{"formula": "amorphous Ge39Te34S27", "xc": "r2SCAN with HSE06's shift", "remark": "a learned potential made the glass; this method failed a lab check: Tauc gap, between like materials", "calculated band gap energy by the Tauc method [eV]": 0.764}
{"formula": "amorphous Ta83Hf17 oxide", "xc": "r2SCAN with HSE06's shift", "remark": "a learned potential made the glass", "calculated band gap energy by the Tauc method [eV]": 4.707, "refractive index at 633 nm": 2.115}